First-principles data

PBEsol on HSE06 geometries run on h-BN in P63/mmc, #194, complex formed by a B antisite on the N site and H in an interstitial position, at the measured lattice, charge 0, spin 1/2, about Cs symmetry, nucleus: B with 1 H at 1.38 Å, 2 N at 1.43 Å and 1 B at 1.69 Å, 1.69 Å from the atom with the most spin finished: ¹¹B Fermi contact term A_iso = 103 MHz, ¹¹B anisotropic hyperfine constant b (A∥ = a + 2b) = 17.8 MHz, e²qQ/h for ¹¹B = 2.71 MHz, integrated spin magnetization in the atom's Voronoi volume = 0.201 electrons
DFT-HSE06 run on HfSiO4 in I41/amd, #141, complex formed by a B substitutional on Si and a missing O atom, charge +2, spin 1/2, about Cs symmetry, nucleus: B with 3 O at 1.34 to 1.41 Å, part of the defect, 1.41 Å from the atom with the most spin (remark: in a test radical the isotropic part was over 25% off the all-electron value) finished: ¹¹B Fermi contact term A_iso = -27.0 MHz, ¹¹B anisotropic hyperfine constant b (A∥ = a + 2b) = 4.57 MHz